DFT results

## rock-salt RbI (space group Fm-3m)
derived from r2SCAN and from the RPA on the volume (on PBEsol's orbitals) results
relative contraction on going to the RPA: 3.1 %